DFT results

crystal & functional & remark & 0 K thermochemical threshold energy [eV] \\
\hline
AlH2(CO)⁻ formation by electron attachment to gas-phase AlH3(CO) with loss of a neutral hydrogen atom & r²SCAN-D4//ωB97X-D3(BJ) & not checked against measurements & 1.84 \\
formation of the CrF⁺/F⁻ ion pair in electron collisions with free CrF2 molecules & ωB97M-V//ωB97X-D3(BJ) & not checked against measurements & 9.78 \\